When MoF6 adsorbed on aminated m-HfO2(001) slab carrying bridge-bonded NH2 (3.8 nm⁻²) and bridge-bonded OH (3.8 nm⁻²) (lateral cell area 1.06 nm², under 10 Pa of gas) is calculated with transition-state theory on r2SCAN+rVV10 (remark: not checked against measurements; includes a surface proton's move; the slab has a lower form), the log10(θ) at adsorption-desorption equilibrium for the intact molecule, 250 °C, reactions ignored is -0.3.